According to DFT (r2SCAN), BaLu3ZrN5 (space group R3m) has a K0 of 161 GPa.

According to DFT (r2SCAN), CaIrIn (space group No. 62) has a K0 of 90 GPa.

According to DFT-PBE, CeB6 (space group Pm-3m) has a K0 of 169 GPa. When CeB6 (Pm-3m) is measured, the bulk modulus is 166 GPa (CaB6 type).

At the DFT (r2SCAN) level, LuScPtZn (space group P4/nmm) shows a K0 of 110 GPa.

According to r2SCAN+rVV10, RbAuI2 (space group No. 205) has a K0 of 9 GPa.

At the r2SCAN+rVV10 level, LaPtSb (space group No. 216) shows a K0 of 96 GPa.

At the DFT (r2SCAN) level, PdAg2Bi3 (space group P63/mcm) shows a K0 of 70 GPa.

According to DFT (r2SCAN), ScZrBi (space group I4/mmm) has a K0 of 80 GPa.

At the DFT (r2SCAN) level, half-Heusler MnAuSn shows a K0 of 91 GPa.

At the DFT-PBE level, Gd4Cu5Zn3 (space group Pm) shows a K0 of 71 GPa.

According to DFT (r2SCAN), yttrium dioxycarbonate (space group No. 63) has a K0 of 139 GPa.

According to DFT-PBE, NaOH (space group P4122) has a K0 of 25 GPa.

At the DFT (r2SCAN) level, Li8Ta8OS15 (space group Cm) shows a K0 of 91 GPa.

At the DFT (r2SCAN) level, GdWNiB6 (space group Imm2) shows a K0 of 230 GPa.

At the DFT-PBE level, zirconium monoboride (space group No. 166) shows a K0 of 153 GPa.

According to DFT (r2SCAN), CaAl2Si2-type BaMg2As2 has a K0 of 49 GPa.

At the DFT (r2SCAN) level, LuRu2P2 (space group I4/mmm) shows a K0 of 190 GPa.

According to DFT (r2SCAN), Cr3ZnC (space group No. 166) has a K0 of 141 GPa.

At the r2SCAN+rVV10 level, KEuCl3 (space group No. 148) shows a K0 of 21 GPa.

At the r2SCAN+rVV10 level, Th(PO4)I (space group No. 63) shows a K0 of 105 GPa.

At the r2SCAN+rVV10 level, ordered InTe0.5S0.5 (space group No. 59) shows a K0 of 24 GPa.

According to DFT (r2SCAN), Ti2W3Ru3 (space group No. 123) has a K0 of 270 GPa.

According to DFT (r2SCAN), α-zirconium (space group No. 194) has a K0 of 95 GPa. Experimentally, Zr (P63/mmc) has a bulk modulus of 94.9 GPa (298 K).

According to r2SCAN+rVV10, BaAuP (space group P63/mmc) has a K0 of 68 GPa.

According to DFT (r2SCAN), Sc2TiCrC4 (space group Immm) (no spin) has a K0 of 208 GPa.

According to r2SCAN+rVV10, BaCaAuBi (space group No. 216) (spin polarisation off) has a K0 of 40 GPa.

At the DFT (r2SCAN) level, LiLaGe (space group No. 189) shows a K0 of 53 GPa.

According to DFT (r2SCAN), EuZr4S5 (space group R-3m) has a K0 of 103 GPa.

According to DFT-PBE, Ga2Zr4TiN3 (space group No. 160) has a K0 of 159 GPa.

According to DFT (r2SCAN), BaP2N4 (space group No. 46) has a K0 of 134 GPa.

At the r2SCAN+rVV10 level, ordered TlAgTe0.5S0.5 (space group No. 31) shows a K0 of 50 GPa.

At the r2SCAN+rVV10 level, PbC4F2 (space group No. 2) shows a K0 of 94 GPa.